Calculated properties

According to MGGAC, B_Fe^{×} (3-fold site) in Fe12B5Si (Immm, No. 71) (36-site supercell) has a mean density of states in a window of roughly ±0.4 eV centred on EF of 0.505 states/eV per atom, a near-EF spin polarization of -36.18 %, a total magnetization of the cell of 54.91 μB and a highest spin moment of any atom of 2.781 μB.
At the PBEsol level, V_W^{×} (site 3 of 3) in NbW3Mo2C3 (P3m1, No. 156) (36-site supercell) shows a mean density of states in a window of roughly ±0.4 eV centred on EF of 0.431 states/eV per atom.
According to PBEsol, a neutral Se vacancy (site 2 of 2) in Y8PSe4S3 (R-3m) (32-atom cell) has a mean density of states in a window of roughly ±0.4 eV centred on EF of 0.381 states/eV per atom.
According to rMS-RPBEl, Lu_Ti (11-fold site) in Ti2Sn (P63/mmc, No. 194) (4.17% Lu substitution) (remark: doubtful: the average over energy may be far from the value at the Fermi level itself, and can even change the other way) has a mean density of states in a window of roughly ±0.4 eV centred on EF of 0.882 states/eV per atom.
According to HSE12s, Cu_Ru (next to 1 In, 7 Nb and 6 Ru) in Nb3Ru4In (R-3m, No. 166) (1 out of 16) has a mean density of states in a window of roughly ±0.4 eV centred on EF of 0.377 states/eV per atom.
According to LAK, BaNi2Al9 (P6/mmm, No. 191) has a mean density of states in a window of roughly ±0.4 eV centred on EF of 0.320 states/eV per atom.
According to SG4, Zr substituting for Pd in kotulskite (PdTe) (P63/mmc) (1 in 16) has a mean density of states in a window of roughly ±0.4 eV centred on EF of 0.564 states/eV per atom.
At the optB86b-vdW level, In_Ga in NiGaSn (F-43m, No. 216) (1 out of 8) shows a mean density of states in a window of roughly ±0.4 eV centred on EF of 0.371 states/eV per atom.